Computed values

Task: estimate the r2SCAN+rVV10 result for a surface Si atom (bonded to 3 Co and Si, and to N of the adsorbate; 0.3 Å above the adsorbate-free surface's top heavy atom; one of 2 alike) beside reacted Ta(NMe2)5 (split into C8H24N4Ta (on Co and Si) and C2H6N (on Si)) on Si-terminated bare CoSi2(111) surface (outermost trilayer Si-Co-Si) (adsorbed at a surface density of 0.91 × 10¹⁴ per cm²) (remark: other products may be lower).
Answer: smallest bond length d(Si–Co) 2.27 Å, longest Si-Co bond distance 2.39 Å, length of the Si–Si bond 2.55 Å and surface–adsorbate Si–N bond length 1.88 Å